With LDA (VWN), we obtain for tantalum(IV) carbide (space group No. 186) an electronic density of states near the Fermi level (within about 0.2 eV) of 0.359 states/eV per atom.